DFT results

Task: estimate the r2SCAN meta-GGA result for the (100) surface of HfRh [Pm-3m] (ending in Rh over Hf and, on the other side, ending in Hf over Rh).
Answer: mean surface energy 2.33 J/m² and mean tensile surface stress averaged over directions 1.0 N/m

Task: estimate the r2SCAN meta-GGA result for the (0001) surface of Y3ScAl8 [R3m] (ending in 3 Al over Y, Al, Y, 3 Al and Sc and, on the other side, ending in Y over Al and Sc).
Answer: mean surface energy 1.37 J/m² and mean tensile surface stress averaged over directions 1.6 N/m

Q: What does r2SCAN meta-GGA give for a (111) slab of naquite (iron monosilicide) (outermost layer Si, subsurface 3 Fe and, on the other side, outermost layer Fe, subsurface 3 Si)?
A: The mean surface energy is 2.25 J/m² and the mean tensile surface stress averaged over directions is 1.1 N/m.

Task: estimate the r²SCAN+rVV10 result for rhombohedral La8Ge3Se5 (10-11) [No. 166] (outermost layer GeSe (out of GeSe3), subsurface 4 La and, on the other side, outermost layer 2 Se (out of GeSe3), subsurface 4 La).
Answer: mean surface energy 1.42 J/m² and mean tensile surface stress averaged over directions -0.1 N/m

Q: What does r2SCAN meta-GGA give for the (111) surface of ZrW2 [Fd-3m] (ending in W over Zr and, on the other side, ending in Zr over 3 W)?
A: The mean surface energy is 3.25 J/m² and the mean tensile surface stress averaged over directions is 1.9 N/m.

Task: estimate the r2SCAN meta-GGA result for the (101) surface of NpPd2Si2 [I4/mmm] (ending in Pd over Si and, on the other side, ending in Np over Pd).
Answer: mean surface energy 1.61 J/m² and mean tensile surface stress averaged over directions 0.9 N/m

Q: What does r2SCAN meta-GGA give for tetragonal La2Ag3InGa4 (001) [No. 115] (outermost layer a half layer of La, subsurface Ag and, on the other side, outermost layer a half layer of La, subsurface Ga)?
A: The mean surface energy is 1.30 J/m² and the mean tensile surface stress averaged over directions is -0.1 N/m.

Q: What does r2SCAN meta-GGA give for a (110) slab of cubic copper nitride (Cu3N) [No. 221] (outermost layer 2 Cu, subsurface CuN and, on the other side, outermost layer CuN, subsurface 2 Cu)?
A: The mean surface energy is 1.29 J/m² and the mean tensile surface stress averaged over directions is 1.2 N/m.

Q: What does r²SCAN+rVV10 give for the (100) surface of Ge2TeSe [Pm] (ending in half a plane of Ge over Se and, on the other side, ending in half a plane of Ge over Te)?
A: The mean surface energy is 0.56 J/m² and the mean tensile surface stress averaged over directions is 0.5 N/m.

Q: What does r2SCAN meta-GGA give for hexagonal PrNi4B (10-10) [No. 191] (outermost layer NiB, subsurface 4 Ni and, on the other side, outermost layer Pr2Ni2, subsurface NiB)?
A: The mean surface energy is 1.96 J/m² and the mean tensile surface stress averaged over directions is 2.1 N/m.

Task: estimate the r2SCAN meta-GGA result for the (001) surface of ZnNi2O4 [I41/a] (ending in half a plane of Zn over 2 O).
Answer: mean surface energy 1.29 J/m² and mean tensile surface stress averaged over directions 2.8 N/m

Task: estimate the r2SCAN meta-GGA result for orthorhombic MnRhGe (011) [No. 46] (outermost layer a half layer of Mn, subsurface Mn and Mn and, on the other side, outermost layer a half layer of Mn, subsurface 2 Ge).
Answer: mean surface energy 1.75 J/m² and mean tensile surface stress averaged over directions 1.8 N/m